crystal	space group	case	theory	mean density of states in a window of roughly ±0.2 eV centred on E<sub>F</sub> [states/eV per atom]
hafnium tantalum niobium carbide (Hf<sub>2</sub>Ta<sub>2</sub>NbC<sub>5</sub>)	R-3m	+2% (0001) biaxial strain	optB88-vdW	0.262
B<sub>2</sub>NP	P-3m1	at 2 gigapascals	DFT (LDA)	0.096